Simulation summary

Compound & Symmetry & Case & Theory & Result \\
\hline
trigonal GeBi2Sb2Te7 & P3m1, No. 156 & - & DFT (LDA) & cell volume per atom 31 Å³/atom \\
monoclinic InAl2N3 & Cm, No. 8 & +1.2% biaxial strain parallel to (010) & PBE0@PBE & calculated band-gap energy 3.2 eV \\